Simulation summary

| crystal | case | functional | remark | isotropic ²⁹Si hyperfine coupling a [MHz] | axial ²⁹Si hyperfine coupling b (A∥ = a + 2b) [MHz] |
|---|---|---|---|---|---|
| 4H-CSi | defect pair of substitutional vanadium on the silicon site and substitutional magnesium on the silicon site, 4H polytype, charge 0, spin 1/2, on the hexagonal site of Si and the quasi-cubic site of Si, about C1 symmetry, nucleus: Si with 4 C at 1.85 to 1.89 Å, 1.85 Å from the atom with the most spin, the higher in isotropic coupling's size of 2 such | r²SCAN on HSE06 geometries | the isotropic part lacks core polarization | 25.4 | -1.71 |